DFT results

When a Ga atom (bonded to 5 O at 1.84 to 1.99 Å) in amorphous indium gallium zinc oxide with an atomic ratio of In:Ga:Zn = 1:3:2 (melt-quench model no. 3, without defects) is calculated with LAK on r2SCAN geometries (remark: such values missed their lab check; a learned potential made the glass; the sign means little, as η is near 1), the quadrupole interaction constant C_Q of the ⁷¹Ga nucleus is -7.0 MHz.
When a Ga atom (bonded to 4 O; 2.77 Å from the defect) at interstitial H (charge +1; as a hydroxyl; nearest metals Ga at 2.4 Å, Ga at 2.5 Å, Ga at 2.8 Å, Ga at 2.8 Å and In at 3.2 Å) in amorphous indium gallium zinc oxide with an atomic ratio of In:Ga:Zn = 2:3:1 is calculated with r2SCAN meta-GGA (remark: such values missed their lab check; a learned potential made the glass), the quadrupole interaction constant C_Q of the ⁷¹Ga nucleus is 10.3 MHz and the asymmetry η_Q of the quadrupole coupling tensor is 0.70.
We ran r2SCAN meta-GGA on a Ga atom (bonded to 4 O; to 5 O without the defect; 3.77 Å from the defect) at interstitial H (charge +1; as a hydroxyl; nearest metals In at 2.4 Å, In at 2.6 Å, Ga at 2.7 Å, In at 3.1 Å and In at 3.3 Å) in amorphous indium gallium zinc oxide with an atomic ratio of In:Ga:Zn = 2:2:1 (remark: such values missed their lab check; a learned potential made the glass; includes a lasting rearrangement of the glass) and found that its quadrupole interaction constant C_Q of the ⁷¹Ga nucleus is -17.5 MHz and its asymmetry η_Q of the quadrupole coupling tensor is 0.21.
We ran HSE06 on r2SCAN geometries on a Ga atom (bonded to 5 O; 3.39 Å from the defect) at interstitial H (charge -1; as H on metal; nearest metals Ga at 1.6 Å, Zn at 2.3 Å, Zn at 2.5 Å, In at 3.1 Å and Ga at 3.1 Å) in melt-quenched amorphous InGaZnO4 (quench rate 270 K/ps) (remark: such values missed their lab check; a learned potential made the glass; usually not the lowest form at this charge) and found that its quadrupole interaction constant C_Q of the ⁷¹Ga nucleus is -17.6 MHz.